[transition-state theory on r2SCAN+rVV10] clean TiN(100) surface, reaction Si2Cl6 → Si(SiCl3)Cl2* + Cl* at a full inhibitor layer of butanethiol (bound by BuSH → C4H9S* + ½ H2; 5.6 per nm²), less one molecule per cell,, surface cell area 1.78 nm², p = 10 Pa (remark: not checked against measurements; a product has no bond to the surface, and might desorb; from a constrained structure, not a true saddle; includes a rearrangement of the surface; other bonds change too; the inhibitors move aside, over an unknown barrier; the reference layer relaxed to a lower form; the top may be a constrained point on the way into the layer; with estimated vibrations): log10(k_rev/s⁻¹) at 400 °C = 5.5
[HSE06-D3(BJ)//r2SCAN+rVV10] amorphous HfO2 with 6.7 OH per nm², trimethylindium adsorbed on a full inhibitor layer of aniline (bound by aniline + OH* → C6H6N* + H2O; 4.2 per nm²), 1.19 nm² cell (remark: not checked against measurements; one patch of a glass that a learned potential made): energy change on adsorption of the intact molecule (negative if bound) = -0.68 eV
[transition-state theory on rev-vdW-DF2//r2SCAN+rVV10] amorphous TiO2 with 4.1 OH per nm², carrying the product of O-H* + Ru(chd)(CO)3 → O-Ru(CO)3(chd·H)*, reaction Ru(CO)3(chd·H)* + H2 → RuH(CO)3* + chd·H2, surface cell area 1.46 nm², p = 10 Pa (remark: not checked against measurements; one patch of a glass that a learned potential made): activation energy for reaction out of the adsorbed state from the Arrhenius equation at 250 °C = 1.12 eV, common logarithm of the forward reaction rate coefficient (per second, from the adsorbed state) at 250 °C = 1.4, log10(k_rev/s⁻¹) at 250 °C = 6.3, Arrhenius desorption energy E_des of the gaseous product, T = 250 °C = 0.57 eV, log10 k_des (k_des in s⁻¹) for the gaseous product at 250 °C = 11.3, log10 of the reaction probability at 250 °C = -12.5
[transition-state theory on optB88-vdW//r2SCAN+rVV10] W(110) with a (2×1) overlayer of 0.5 ML O in threefold hollow sites, MoCl5 adsorbed on a full inhibitor layer of butanethiol (bound by BuSH → C4H9S* + ½ H2; 5.3 per nm²), surface cell area 1.70 nm², p = 10 Pa (remark: not checked against measurements; each molecule is taken to wait as the bound ion; the adsorbed precursor is ionized, so this holds only at about one per cell; with estimated vibrations): base-10 logarithm of the equilibrium fractional coverage of the intact adsorbate at 400 °C, without reactions = -3.6
[transition-state theory on optB88-vdW//r2SCAN+rVV10] clean CoSi2(111) terminated by a Si-Co-Si trilayer, reaction MoF6 → MoF5* + F*, surface cell area 1.10 nm², p = 10 Pa (remark: r2SCAN+rVV10 missed its lab check on sticking probabilities; a higher saddle may lie on the way; a lower path may exist; a structure isn't fully relaxed; other bonds change too; the saddle covers only part of the step; the saddle may be that of another motion): log10(k_rev/s⁻¹) at 250 °C = 5.1
[r2SCAN+rVV10] amorphous Ta2O5 with 4.7 OH per nm², carrying the product of O-H* + Ru(acac)2(CO)2 → O-Ru(acac)(CO)2* + Hacac, H2 adsorbed, lateral cell area: 1.27 nm² (remark: one patch of a glass that a learned potential made; the precursor's own reaction is doubtful; the reference surface relaxed to a lower form; the slab has a lower form): closest H···Ta contact, H of the molecule to Ta of the surface = 3.40 Å, net QTAIM (Bader) charge of the adsorbed species = 0.00 e
[transition-state theory on optB88-vdW//r2SCAN+rVV10] a-Al2O3 with a surface OH coverage of 7.2 per nm², reaction [C8H18O3P]* + Mo(CO)6 → [C8H18O3P]Mo(CO)5* + CO at a full inhibitor layer of octylphosphonic acid (bound by OctPO3H2 → OctPO3H2*; 4.5 per nm²), less one molecule per cell,, surface cell area 1.11 nm², p = 10 Pa (remark: not checked against measurements; one patch of a glass that a learned potential made; the reference layer relaxed to a lower form; the slab has a lower form; with estimated vibrations): activation energy for reaction out of the adsorbed state from the Arrhenius equation at 250 °C = 1.82 eV, common logarithm of the forward reaction rate coefficient (per second, from the adsorbed state) at 250 °C = -5.3, log10(k_rev/s⁻¹) at 250 °C = 11.5, log10 of the reaction probability at 250 °C = -14.7
[transition-state theory on HSE06-D3(BJ)//r2SCAN+rVV10] dimerized Si(100)-(2×1) surface saturated with one Cl atom per dimer atom, bis(ethylbenzene)molybdenum adsorbed, lateral cell area: 1.18 nm² (remark: not checked against measurements; a structure isn't fully relaxed; an electron probably moves on adsorption; its electronic state is in doubt): molecular desorption activation energy from the local Arrhenius slope at 250 °C = 0.93 eV, log10(k_des/s⁻¹) for molecular desorption at 150 °C = 7.0, log10(k_des/s⁻¹) for molecular desorption at 250 °C = 9.1, log10(k_des/s⁻¹) for molecular desorption at 350 °C = 10.6, log10(k_des/s⁻¹) for molecular desorption at 450 °C = 11.6
[transition-state theory on HSE06-D3(BJ)//r2SCAN+rVV10] a-SiO2 with a surface OH coverage of 4.1 per nm², reaction O-[C3H9Si]* + Ni(dmap)2 → O-Ni(dmap)* + [C3H9Si]dmap (Ni(dmap)2 = bis(1-dimethylamino-2-propoxo)nickel) at a full inhibitor layer of (dimethylamino)trimethylsilane (bound by SiMe3(NMe2) + H* → SiC3H9* + C2H7N; 2.8 per nm²), less one molecule per cell,, surface cell area 1.45 nm², p = 10 Pa (remark: not checked against measurements; its electronic state is in doubt; one patch of a glass that a learned potential made; the slab has a lower form; with estimated vibrations): log10(r_net / s⁻¹) per site at 150 °C, competing reactions neglected = -29.8, log10(r_net / s⁻¹) per site at 250 °C, competing reactions neglected = -25.1, log10(r_net / s⁻¹) per site at 350 °C, competing reactions neglected = -21.9
[r2SCAN+rVV10] bare Cu(111) slab, bis(cyclopentadienyl)dimethylhafnium adsorbed on a full inhibitor layer of pyridine (bound by pyridine → C5H4N* + ½ H2; 4.7 per nm²), less one molecule per cell,, lateral cell area: 1.48 nm² (remark: not checked against measurements): energy change on adsorption of the intact molecule (negative if bound) = -0.73 eV
[RPBE//r2SCAN+rVV10] bare Co(0001) slab, Co(CO)3(NO) adsorbed, lateral cell area: 0.84 nm² (remark: not checked against measurements): energy change on adsorption of the intact molecule (negative if bound) = -0.61 eV
[r2SCAN+rVV10] bare Pt(111) slab, reaction Ru(tmm)(CO)3 → Ru(tmm)(CO)3* (between the inhibitors; Ru(tmm)(CO)3 = tricarbonyl(trimethylenemethane)ruthenium) at a full inhibitor layer of pyridine (bound by pyridine → C5H4N* + ½ H2; 4.2 per nm²), less one molecule per cell,, lateral cell area: 1.67 nm² (remark: not checked against measurements; the inhibitors move aside, over an unknown barrier): ΔE, separated reactants → adsorbed products = -2.23 eV
[transition-state theory on optB88-vdW//r2SCAN+rVV10] hydroxylated h-La2O3(0001) with 10.0 OH nm⁻², reaction [C6H6N]* + MoO2Cl2 → Cl* + [C6H6N]MoO2Cl at a full inhibitor layer of aniline (bound by aniline + OH* → C6H6N* + H2O; 3.3 per nm²), surface cell area 1.20 nm², p = 10 Pa (remark: not checked against measurements; from a constrained structure, not a true saddle; other bonds change too; the constraint may raise the top; the slab has a lower form; the surface has many forms, and lower ones may exist; with estimated vibrations): log10(k_rev/s⁻¹) at 400 °C = 2.7
[transition-state theory on r2SCAN+rVV10] bare Ru(0001) slab, bis(cyclopentadienyl)dimethylhafnium adsorbed on a full inhibitor layer of bis(dimethylamino)dimethylsilane (bound by SiMe2(NMe2)2 → SiC6H17N2* + ½ H2; 1.9 per nm²), less one molecule per cell,, surface cell area 1.57 nm², p = 10 Pa (remark: not checked against measurements; with estimated vibrations): base-10 logarithm of the equilibrium fractional coverage of the intact adsorbate at 250 °C, without reactions = -0.2
[transition-state theory on optB88-vdW//r2SCAN+rVV10] amorphous Si3N4 with 4.3×10¹⁴ cm⁻² NH2 and 4.3×10¹⁴ cm⁻² NH, reaction N-H* + Al(iBu)3 → N-Al(iBu)2* + isobutane (Al(iBu)3 = triisobutylaluminium), surface cell area 2.33 nm², p = 10 Pa (remark: r2SCAN+rVV10 missed its lab check on sticking probabilities; a lower path may exist; its edge-sharing tetrahedra may be unusually reactive; one patch of a glass that a learned potential made; the slab has a lower form): log10(r_net / s⁻¹) per site at 150 °C, competing reactions neglected = -2.9, log10(r_net / s⁻¹) per site at 250 °C, competing reactions neglected = -0.3, log10(r_net / s⁻¹) per site at 350 °C, competing reactions neglected = 1.4, log10(r_net / s⁻¹) per site at 450 °C, competing reactions neglected = 1.0
[optB88-vdW//r2SCAN+rVV10] bare Ir(111) slab, bis(ethylcyclopentadienyl)ruthenium adsorbed on a full inhibitor layer of aniline (bound by aniline → aniline*; 1.3 per nm²), lateral cell area: 1.59 nm² (remark: not checked against measurements): energy change on adsorption of the intact molecule (negative if bound) = -1.38 eV